Simulation summary

formula; space group; theory; energy separation ΔE to the next valence band [eV]
hexagonal Li2Ca2BiSb; P-6m2, no. 187; r²SCAN+rVV10; 0.38
LaCe2CuN4; Cmcm; r2SCAN meta-GGA; 0.00
trigonal Sc2AlF9; P-3m1, no. 164; r2SCAN meta-GGA; 0.00
LaTiSbO6; P312; r2SCAN meta-GGA; 0.00
monoclinic Rb2Hg(CO3)2; C2/m, no. 12; r2SCAN meta-GGA; 0.57
La3CuGeS7; P63; r2SCAN meta-GGA; 0.00
monoclinic Ca3Ta2O8; C2/c, no. 15; r2SCAN meta-GGA; 0.18
rhombohedral ErHBr2; R3m, no. 160; r²SCAN+rVV10; 0.95